Simulation summary

tetragonal Ca2Pt4AgSb3 (P-4m2) by HISS+SOC → computed band gap 0.00 eV
tetragonal ZrNbSi2As2 (P4mm) by PET-OMAD-S (machine-learned potential) → bulk modulus 137 GPa
trigonal Al6NP4As (P3m1) by HSE06 → mean electron effective mass 0.27 m_e
tetragonal Li2CdSiSe4 (I-42m) by SevenNet-0 (machine-learned potential) → elastic constant C44 14.54 GPa, Poisson's ratio (Hill average) 0.322, longitudinal speed of sound in a polycrystal 3.445 km/s, transverse speed of sound in a polycrystal 1.764 km/s, elastic Debye temperature 201.8 K
tetragonal HfCo4Ge6 (I-42m), +0.5% [110] uniaxial strain by PBEsol → density of states within about 0.4 eV of the Fermi level 0.526 states/eV per atom, energy relative to the unstrained cell 0.082 meV/atom, uniaxial stress, positive in tension 0.469 GPa
Mo3Au (Pm-3n) by AM05 → volume 15.5 Å³/atom
tetragonal PbHgS2 (P4/mmm) by PET-OMat-S (machine-learned potential) → lowest optical phonon at the zone centre (negative if imaginary) -161.8 cm⁻¹
tetragonal CrMoN2 (P4/mmm), under 9 GPa pressure by HSE03 (remark: doubtful: the run may have ended in a false, metastable or unconverged electronic or spin state) → net magnetic moment 0.33 μB/atom
triclinic Sc2Si4O11 (P-1), +0.8% [100] uniaxial strain by HSE06+D3(BJ) → computed band gap 6.01 eV
monoclinic Rh3ReAs4 (Pm), -1% equibiaxial strain in (001) by vdW-DF-C09 → density of states within about 0.2 eV of the Fermi level 0.513 states/eV per atom
tetragonal Co2ZrSi2 (I4/mmm), +1.5% equibiaxial strain in (100) by PBEsol → density of states within about 0.2 eV of the Fermi level 0.515 states/eV per atom, energy relative to the unstrained cell 6.298 meV/atom, mean in-plane stress, positive in tension 5.134 GPa
monoclinic ordered KZr0.5Ti0.5O3 (Cm), +0.8% [100] uniaxial strain by HSE06 → longest distance from O to its first shell of neighbours 2.131 Å, mean transverse strain -0.215 %
monoclinic Mo2Ir3Co3 (Pm), +1.5% [100] uniaxial strain by mTASK (remark: doubtful) → density of states within about 0.2 eV of the Fermi level 0.463 states/eV per atom, spin polarisation near the Fermi level 1.43 %, largest spin moment on one atom 1.790 μB
monoclinic CuCdGaS3 (Cm), P1 configuration, 57% heteroatomic pairs by LDA (remark: doubtful: it includes the strain energy of another functional's geometry) → formation energy -0.63 eV/atom
monoclinic Y2ZnHfO6 (C2/m) by SCAN → computed smallest direct gap 4.586 eV
orthorhombic Mg3TeSe2 (Immm) by PBEsol → extinction coefficient at 193 nm 2.656
hexagonal HfMnGaC (P-6m2) by r2SCAN → net magnetic moment 0.42 μB/atom
cubic NbCoCu4 (F-43m) by PBEsol+DMFT → largest lasting moment of a d shell in the paramagnet 0.279 μB, largest instantaneous moment of a d shell 1.790 μB, mass enhancement of the quasiparticles 1.291
orthorhombic FeGaIn (Pmmm) by rMS-RPBEl (remark: doubtful: it includes the strain energy of another functional's geometry) → formation energy 0.03 eV/atom
rhombohedral Bi2S3 (bismuth sulfide) (R-3m), under 2 GPa pressure by vdW-DF → density of states within about 0.2 eV of the Fermi level 0.302 states/eV per atom
tetragonal Mn2Rh5Cu (I4/mmm) by PET-OMat-S (machine-learned potential) (remark: not the ground state) → volume 13.6 Å³/atom
ZrV2S (Cmcm), on the lattice of ZrTi2S by PBEsol+DMFT → computed band gap 0.00 eV
Ga2B4N5Sb (P3m1) by LDA → density of states within about 0.4 eV of the Fermi level 0.191 states/eV per atom
BaNaBiS3 (P21/m) by PBEsol → formation energy -1.10 eV/atom